- α-cristobalite SiO2(101) with 4.9 F per nm², etch step (*O)2SiF2 + COF2(g) → (*O)SiF3 + *OCOF (COF2 breaking the Si-O back bond; once the site has reacted with 1 HF), 1.63 nm² cell: transition-state theory on rev-vdW-DF2//r²SCAN+rVV10 (remark: r2SCAN+rVV10 missed its lab check on barriers) log10 of the rate of crossing the barrier in s⁻¹ (from the gas at 1 Torr, per free site, 25 °C) -25.9, log10 of the rate of crossing the barrier in s⁻¹ (from the gas at 1 Torr, per free site, 250 °C) -14.7, log10 of the rate of crossing the barrier in s⁻¹ (from the gas at 1 Torr, per free site, 600 °C) -8.6, log10 of the rate constant of crossing the barrier in s⁻¹ (from the adsorbed state, 25 °C) -18.3, log10 of the rate constant of crossing the barrier in s⁻¹ (from the adsorbed state, 250 °C) -6.0
- otherwise H-covered Si(001)-2×1 with unrebonded SB steps, reaction Si2H6(g) → SiH3* + SiH3* (dissociative adsorption) at two neighbouring atoms of a step's edge (bare Si and bare Si), 4.73 nm² cell: transition-state theory on RPBE//r²SCAN+rVV10 (remark: r2SCAN+rVV10 missed its lab check on barriers; a spin crossing wasn't calculated; its electronic state is in doubt) log10 of the rate of crossing the barrier in s⁻¹ (from the gas at 1 Torr, per free site, 400 °C) -8.0, log10 of the rate of crossing the barrier in s⁻¹ (from the gas at 1 Torr, per free site, 600 °C) -5.7, log10 of the rate of crossing the barrier in s⁻¹ (from the gas at 1 Torr, per free site, 800 °C) -4.2, log10 of the rate of crossing the barrier in s⁻¹ (from the gas at 1 Torr, per free site, 1000 °C) -3.2